Simulation summary

the aqueous cleavage of the B-O bond of B(OH)2-OSi(OH)3 (a cluster model of borosilicate glass) by HF, 6 further explicit waters, etchant at 1 mol/L, associative path by ωB97M-V/C-PCM//B3LYP-D4 (remark: this method missed its lab check) => Gibbs energy of activation at 25 °C taken as the largest increase from the reactants or any preceding minimum 50.6 kJ/mol, log10(k_Eyring/s⁻¹) per bond at 25 °C with 1 mol/L etchant 3.9
Ge-O bond scission of GeF3-OSi(OH)3 by water in aqueous solution, as a cluster model of Ge silicate, competing associative path, not the lowest found, 3 extra explicit waters, pure water by PBE0-D3(BJ)/SMD//B3LYP-D4 (remark: this method missed its lab check) => Gibbs energy of activation at 25 °C taken as the largest increase from the reactants or any preceding minimum 49.6 kJ/mol
HF attack on the Ge–F bond of Ge(OH)3-F in aqueous solution, with H3O⁺ present, 3 additional explicit water molecules, 1 M preassociated etchant, associative pathway by LC-ωPBE-D3(BJ)/SMD//B3LYP-D4 (remark: this method missed its lab check) => effective activation Gibbs energy at 25 °C (maximum rise above the lowest preceding minimum, reactants and off-path minima included) 41.1 kJ/mol, log10 of the Eyring rate constant per bond (s⁻¹) at 25 °C and 1 M preassociated etchant 5.6
the aqueous oxidation of the Si-Si bond of SiH(OSiH3)2-SiH3 (a cluster model of silicon's native oxide) by H2SO5, 3 further explicit waters, etchant at 1 mol/L, its parts already together, an alternative to the lowest path found, multistep oxidation by ωB97M-V/SMD//B3LYP-D4 (remark: this method missed its lab check) => Gibbs energy of activation at 25 °C taken as the largest increase from the reactants or any preceding minimum 105.5 kJ/mol
breaking of the Si-C linkage in Si(OH)F2-CH2SiH3 (model of SiC or SiCO) by two HF molecules, aqueous, 3 extra explicit water molecules, etchant 1 M with components pre-complexed, second non-lowest alternative, associative route by ωB97M-V/C-PCM//B3LYP-D4 (remark: this method missed its lab check) => Gibbs energy of activation at 25 °C taken as the largest increase from the reactants or any preceding minimum 152.8 kJ/mol
Hf–N bond cleavage in HfF3-NH2 (a cluster model of an oxidized hafnium nitride surface) by HF2⁻ in aqueous solution, 3 extra explicit H2O, [etchant] = 1 M, incoming ligand coordinates to the metal first by ωB97M-V/C-PCM//B3LYP-D4 (remark: this method missed its lab check; the metal has fewer neighbors than in many solids, so may react far more easily than its film; the metal may hold too few waters; ωB97M-V's barriers on metals are below measured ones) => Gibbs energy of activation at 25 °C taken as the largest increase from the reactants or any preceding minimum 39.1 kJ/mol, log10(k_Eyring/s⁻¹) per bond at 25 °C with 1 mol/L etchant 5.9
aqueous-phase scission of the indium–nitrogen bond in InCl2(H2O)-NHIn(OH)2(H2O) (a molecular model for InN) by H3PO4, 3 extra explicit H2O, [etchant] = 1 M, incoming ligand coordinates to the metal first by LC-ωPBE-D3(BJ)/SMD//B3LYP-D4 (remark: this method missed its lab check; the metal has fewer neighbors than in many solids, so may react far more easily than its film; the metal may hold too few waters; ωB97M-V's barriers on metals are below measured ones; forms with a further bridge, which can be much lower, were left out) => Gibbs energy of activation at 25 °C taken as the largest increase from the reactants or any preceding minimum 72.3 kJ/mol, log10(k_Eyring/s⁻¹) per bond at 25 °C with 1 mol/L etchant 0.1
the aqueous cleavage of the Mo-O bond of MoO2(OH)-OMoO2OH (a cluster model of MoO3) by water, 3 further explicit waters, in pure water, hydrolysis by r2SCAN-D4/SMD//B3LYP-D4 (remark: this method missed its lab check; the metal has fewer neighbors than in many solids, so may react far more easily than its film; the metal may hold too few waters; ωB97M-V's barriers on metals are below measured ones; forms with a further bridge, which can be much lower, were left out) => Gibbs energy of activation at 25 °C taken as the largest increase from the reactants or any preceding minimum 24.6 kJ/mol, common logarithm of the transition-state theory (TST) rate per bond per second in pure water at 25 °C 8.5
the aqueous cleavage of the Sc-N bond of ScCl2(H2O)-NHSc(OH)2(H2O) (a cluster model of ScN) by H2O2 (keeping its O-O bond), 3 further explicit waters, etchant at 1 mol/L, a path on which the metal first binds the new group by ωB97M-V/C-PCM//B3LYP-D4 (remark: this method missed its lab check; rough, as its top isn't a saddle; the metal has fewer neighbors than in many solids, so may react far more easily than its film; the metal may hold too few waters; ωB97M-V's barriers on metals are below measured ones; forms with a further bridge, which can be much lower, were left out) => Gibbs energy of activation at 25 °C taken as the largest increase from the reactants or any preceding minimum 63.0 kJ/mol, log10(k_Eyring/s⁻¹) per bond at 25 °C with 1 mol/L etchant 1.8
the aqueous oxidation of the Si-Si bond of SiF3-Si(GeH3)3 (a cluster model of SiGe) by HO2⁻, 3 further explicit waters, etchant at 1 mol/L, multistep oxidation by ωB97M-V/SMD//B3LYP-D4 (remark: this method missed its lab check; another path, with a much lower barrier, may be taken instead) => Gibbs energy of activation at 25 °C taken as the largest increase from the reactants or any preceding minimum 38.3 kJ/mol, log10(k_Eyring/s⁻¹) per bond at 25 °C with 1 mol/L etchant 6.1
oxidation of the Si–H bond in the SiGe cluster model Si(GeH3)(SiH3)2–H by H2O2 in aqueous solution, 1 M etchant plus 3 more explicit water molecules, one-step oxidation channel, not the lowest channel identified by ωB97M-V/SMD//B3LYP-D4 (remark: this method missed its lab check; probably too high, as this functional overestimates saddles with a long O-O bond) => Gibbs energy of activation at 25 °C taken as the largest increase from the reactants or any preceding minimum 181.1 kJ/mol
aqueous oxidation of the Si-Sb bond of SiH2(OH)-SbH2 (a cluster model of antimony-doped silicon) by H2O2 with HF, 3 further explicit waters, etchant at 1 mol/L, its parts already together, a second alternative to the lowest path found, multistep oxidation by ωB97M-V/C-PCM//B3LYP-D4 (remark: this method missed its lab check) => Gibbs energy of activation at 25 °C taken as the largest increase from the reactants or any preceding minimum 106.3 kJ/mol
attack of aqueous F⁻, accompanied by NH4⁺, that breaks the Si–Si bond of the Si cluster model SiF3-SiH3, 3 additional explicit water molecules, 1 M preassociated etchant, associative pathway by LC-ωPBE-D3(BJ)/SMD//B3LYP-D4 (remark: this method missed its lab check) => Gibbs energy of activation at 25 °C taken as the largest increase from the reactants or any preceding minimum 99.0 kJ/mol, log10 of the Eyring rate constant per bond (s⁻¹) at 25 °C and 1 M preassociated etchant -4.5
the aqueous cleavage of the Si-O bond of SiF-O at a corner of the cube Si8O12, whose other corners bear H (a cluster model of SiO2) by OH⁻, 3 further explicit waters, etchant at 1 mol/L, associative path by LC-ωPBE-D3(BJ)/SMD//B3LYP-D4 (remark: this method missed its lab check) => Gibbs energy of activation at 25 °C taken as the largest increase from the reactants or any preceding minimum 60.8 kJ/mol, log10(k_Eyring/s⁻¹) per bond at 25 °C with 1 mol/L etchant 2.1
the aqueous cleavage of the Si-O bond of Si(OH)2F-OSi(OH)3 (a cluster model of SiO2) by acid hydrolysis with H3O⁺, 2 further explicit waters, etchant at 1 mol/L, associative path by PBE0-D3(BJ)/SMD//B3LYP-D4 (remark: this method missed its lab check; probably too high, as the hydronium must stay beside the bond) => Gibbs energy of activation at 25 °C taken as the largest increase from the reactants or any preceding minimum 83.8 kJ/mol, log10(k_Eyring/s⁻¹) per bond at 25 °C with 1 mol/L etchant -1.9
the aqueous cleavage of the Al-P bond of Al(OH)2(H2O)-PH2 (a cluster model of AlP) by H3PO4, 3 further explicit waters, etchant at 1 mol/L, a path on which the metal first binds the new group by LC-ωPBE-D3(BJ)/SMD//B3LYP-D4 (remark: this method missed its lab check; the metal has fewer neighbors than in many solids, so may react far more easily than its film; the metal may hold too few waters; ωB97M-V's barriers on metals are below measured ones) => Gibbs energy of activation at 25 °C taken as the largest increase from the reactants or any preceding minimum 21.9 kJ/mol, log10(k_Eyring/s⁻¹) per bond at 25 °C with 1 mol/L etchant 8.9
solution-phase Si-Si bond oxidation of SiF3-SiH3 (Si cluster model, oxidizer: H2SO5, solvent: water), 3 extra explicit H2O, preassociated etchant at 1 mol/L, multistep oxidation by ωB97M-V/SMD//B3LYP-D4 (remark: this method missed its lab check) => Gibbs energy of activation at 25 °C taken as the largest increase from the reactants or any preceding minimum 73.1 kJ/mol, log10 of the Eyring rate constant per bond (s⁻¹) at 25 °C and 1 M preassociated etchant 0.0
aqueous H2O2 oxidation of Si–H in Si(SiH3)F2-H with F⁻ present, a cluster model of Si, 3 extra explicit H2O, preassociated etchant at 1 mol/L, multistep oxidation by DLPNO-CCSD(T)/CBS//B3LYP-D4 plus ωB97M-V/SMD solvation (remark: this method missed its lab check) => effective activation Gibbs energy at 25 °C (maximum rise above the lowest preceding minimum, reactants and off-path minima included) 70.8 kJ/mol, log10 of the Eyring rate constant per bond (s⁻¹) at 25 °C and 1 M preassociated etchant 0.4
reaction of H3PO4 with Ge(OH)3–OSiH3 (model compound for oxidized SiGe) that cleaves the Ge–O linkage in aqueous solution, 6 additional explicit water molecules, 1 M etchant, associative pathway, not the lowest path found by r2SCAN-D4/SMD//B3LYP-D4 (remark: this method missed its lab check) => Gibbs energy of activation at 25 °C taken as the largest increase from the reactants or any preceding minimum 40.1 kJ/mol
wet-etch cleavage of the Si–O linkage of the Si cluster Si(SiH3)3–OH by water in aqueous medium, 3 further explicit waters, in pure water, a second alternative to the lowest path found, associative path by DLPNO-CCSD(T)/CBS//B3LYP-D4 plus ωB97M-V/SMD solvation (remark: this method missed its lab check) => Gibbs energy of activation at 25 °C taken as the largest increase from the reactants or any preceding minimum 119.3 kJ/mol
breaking of the Ga–N bond in the GaN model compound Ga(OH)2(H2O)-NHGa(OH)2(H2O) by ethanoic acid under aqueous conditions, 3 extra explicit H2O, [etchant] = 1 M, incoming ligand coordinates to the metal first by LC-ωPBE-D3(BJ)/SMD//B3LYP-D4 (remark: this method missed its lab check; the metal has fewer neighbors than in many solids, so may react far more easily than its film; the metal may hold too few waters; ωB97M-V's barriers on metals are below measured ones; forms with a further bridge, which can be much lower, were left out) => Gibbs energy of activation at 25 °C taken as the largest increase from the reactants or any preceding minimum 58.1 kJ/mol, log10(k_Eyring/s⁻¹) per bond at 25 °C with 1 mol/L etchant 2.6
Si–O bond rupture in Si(OH)3-OH on reaction with HF in aqueous medium, microsolvated by 6 extra waters, 1 mol/L etchant, associative route by LC-ωPBE-D3(BJ)/SMD//B3LYP-D4 (remark: this method missed its lab check) => Gibbs energy of activation at 25 °C taken as the largest increase from the reactants or any preceding minimum 62.5 kJ/mol, log10(k_Eyring/s⁻¹) per bond at 25 °C with 1 mol/L etchant 1.8
H3O⁺-assisted cleavage of the Y–O bond by HF in water for the Y(OH)2(H2O)-OY(OH)2(H2O) cluster model of Y2O3, etchant conc. 1 M, its parts pre-associated, 3 added explicit waters, alternate to the lowest path located, metal takes up the entering group first by PBE0-D3(BJ)/SMD//B3LYP-D4 (remark: this method missed its lab check; the metal has fewer neighbors than in many solids, so may react far more easily than its film; the metal may hold too few waters; ωB97M-V's barriers on metals are below measured ones; forms with a further bridge, which can be much lower, were left out) => Gibbs energy of activation at 25 °C taken as the largest increase from the reactants or any preceding minimum 43.4 kJ/mol
scission of the Si–Si bond in the Si native oxide model cluster SiH(OSiH3)(SiH3)-SiH3 by aqueous NH2O⁻, microsolvated by 3 extra waters, 1 mol/L etchant, associative route by PBE0-D3(BJ)/SMD//B3LYP-D4 (remark: this method missed its lab check) => Gibbs energy of activation at 25 °C taken as the largest increase from the reactants or any preceding minimum 57.6 kJ/mol, log10(k_Eyring/s⁻¹) per bond at 25 °C with 1 mol/L etchant 2.7
aqueous-phase Si–H hydrolysis by H2O in the Si(SiH3)3-H cluster model of Si, in neat water with 4 additional explicit waters, associative route by PBE0-D3(BJ)/SMD//B3LYP-D4 (remark: this method missed its lab check) => Gibbs energy of activation at 25 °C taken as the largest increase from the reactants or any preceding minimum 119.1 kJ/mol, common logarithm of the transition-state theory (TST) rate per bond per second in pure water at 25 °C -8.1
HF/H3PO4-induced Si–O scission in Si(OH)F2-OSiH3 (a cluster mimicking SiO2) in aqueous medium, 3 additional explicit water molecules, 1 M preassociated etchant, associative pathway by r2SCAN-D4/SMD//B3LYP-D4 (remark: this method missed its lab check) => Gibbs energy of activation at 25 °C taken as the largest increase from the reactants or any preceding minimum 32.2 kJ/mol, log10 of the Eyring rate constant per bond (s⁻¹) at 25 °C and 1 M preassociated etchant 7.2
OH⁻ etching of the Si-H bond of the SiH2(CH3)-H cluster (model for H-rich SiC or SiCO) in water, 3 additional explicit water molecules, 1 M etchant, associative pathway, not the lowest path found by ωB97M-V/SMD//B3LYP-D4 (remark: this method missed its lab check) => Gibbs energy of activation at 25 °C taken as the largest increase from the reactants or any preceding minimum 80.5 kJ/mol
the aqueous oxidation of the Si-Si bond of SiH(OH)-Si on an edge of a ten-atom cage cut from silicon and capped with H, as on a (100) face (a cluster model of silicon) by peracetic acid with HF, 3 further explicit waters, etchant at 1 mol/L, its parts already together, multistep oxidation by ωB97M-V/C-PCM//B3LYP-D4 (remark: this method missed its lab check) => Gibbs energy of activation at 25 °C taken as the largest increase from the reactants or any preceding minimum 86.2 kJ/mol, log10 of the Eyring rate constant per bond (s⁻¹) at 25 °C and 1 M preassociated etchant -2.3
hydrolysis of the Si-P bond of SiF3-PH2 (a cluster model of phosphorus-doped silicon) in aqueous solution, in neat water with 3 additional explicit waters, associative route by ωB97M-V/SMD//B3LYP-D4 (remark: this method missed its lab check) => Gibbs energy of activation at 25 °C taken as the largest increase from the reactants or any preceding minimum 48.6 kJ/mol, common logarithm of the transition-state theory (TST) rate per bond per second in pure water at 25 °C 4.3
reaction of H2F3⁻(aq) with the low-k SiOCH model cluster Si(CH3)2(OH)-OSi(OH)3 that cleaves the Si–O bond, microsolvated by 3 extra waters, 1 mol/L etchant, associative route by ωB97M-V/SMD//B3LYP-D4 (remark: this method missed its lab check) => Gibbs energy of activation at 25 °C taken as the largest increase from the reactants or any preceding minimum 65.1 kJ/mol, log10(k_Eyring/s⁻¹) per bond at 25 °C with 1 mol/L etchant 1.4, dilute-limit log k at 25 °C (k = second-order Eyring rate constant per bond in M⁻¹ s⁻¹) 1.8
aqueous cleavage of the Si-Si bond of Si(NH2)3-SiH3 (a cluster model of silicon-rich nitride) by water, in neat water with 3 additional explicit waters, associative route by ωB97M-V/SMD//B3LYP-D4 (remark: this method missed its lab check) => Gibbs energy of activation at 25 °C taken as the largest increase from the reactants or any preceding minimum 73.0 kJ/mol, common logarithm of the transition-state theory (TST) rate per bond per second in pure water at 25 °C 0.0
Si–O bond-breaking reaction of the HF2⁻ anion with the silylated oxide or low-κ film model cluster SiH(CH3)2-OSiH3 in water, microsolvated by 3 extra waters, 1 mol/L etchant, associative route by ωB97M-V/SMD//B3LYP-D4 (remark: this method missed its lab check) => Gibbs energy of activation at 25 °C taken as the largest increase from the reactants or any preceding minimum 77.6 kJ/mol, log10(k_Eyring/s⁻¹) per bond at 25 °C with 1 mol/L etchant -0.8, dilute-limit log k at 25 °C (k = second-order Eyring rate constant per bond in M⁻¹ s⁻¹) -0.8